HSE06 on r2SCAN geometries predicts that a Ga atom (bonded to 4 O at 1.82 to 1.90 Å) in non-crystalline InGaZnO4 formed by cooling at 270 kelvin per picosecond (quenched structure 4, no defects) (remark: such values missed their lab check; a learned potential made the glass) has a ⁷¹Ga quadrupolar coupling constant C_Q of -18.1 MHz.
r²SCAN predicts that a Ga atom (bonded to 4 O; 2.92 Å from the defect) at interstitial H (charge -1; as a hydroxyl; nearest metals Ga at 2.3 Å, In at 2.7 Å, Ga at 2.9 Å, In at 2.9 Å and Ga at 2.9 Å) in a-InGaZnO (In:Ga:Zn = 2:2:1) (remark: such values missed their lab check; a learned potential made the glass; metals trap two of the electrons, and in HSE06 such forms are almost never as stable as charge +1) has a ⁷¹Ga quadrupolar coupling constant C_Q of 12.6 MHz and a quadrupole asymmetry parameter η of 0.54.
r²SCAN gives a Ga atom (bonded to 5 O at 1.85 to 2.02 Å) (the highest in coupling of 3 such) in amorphous Ga2O3 (defect-free, quenched sample 2) (remark: such values missed their lab check; a learned potential made the glass) a ⁷¹Ga quadrupolar coupling constant C_Q of -10.1 MHz and a quadrupole asymmetry parameter η of 0.20.
r2SCAN with semicore states gives a Ga atom (bonded to 4 O at 1.82 to 1.92 Å) in amorphous In-Ga-Zn oxide (In:Ga:Zn = 1:3:2) (defect-free, quenched sample 2) (remark: such values missed their lab check; a learned potential made the glass) a ⁷¹Ga quadrupolar coupling constant C_Q of -11.3 MHz.
HSE06 on r2SCAN geometries gives a Ga atom (bonded to 4 O; 2.66 Å from the defect) at interstitial H (charge -1; as a hydroxyl; nearest metals Ga at 2.4 Å, Ga at 2.7 Å, In at 2.7 Å, Ga at 2.8 Å and Ga at 3.1 Å) in amorphous In-Ga-Zn oxide (In:Ga:Zn = 2:1:1) (remark: such values missed their lab check; a learned potential made the glass; the structure isn't a minimum in HSE06; it may ionize in a larger cell; metals trap two of the electrons, and in HSE06 such forms are almost never as stable as charge +1) a ⁷¹Ga quadrupolar coupling constant C_Q of 8.6 MHz.
r2SCAN with semicore states gives a Ga atom (bonded to 4 O at 1.82 to 1.87 Å) (the 3rd highest in coupling of 3 such) in a-In-Ga-O (cation ratio In:Ga = 1:1) (quenched structure 4, no defects) (remark: such values missed their lab check; a learned potential made the glass) a ⁷¹Ga quadrupolar coupling constant C_Q of 16.1 MHz.
r²SCAN gives a Ga atom (bonded to 4 O; 3.58 Å from the defect) at interstitial H (charge -1; as H on metal; nearest metals In at 1.9 Å, In at 2.1 Å, In at 3.0 Å, Zn at 3.3 Å and Ga at 3.6 Å) in amorphous In-Ga-Zn oxide (In:Ga:Zn = 4:2:3) (remark: such values missed their lab check; a learned potential made the glass; usually not the lowest form at this charge) a ⁷¹Ga quadrupolar coupling constant C_Q of 22.5 MHz and a quadrupole asymmetry parameter η of 0.44.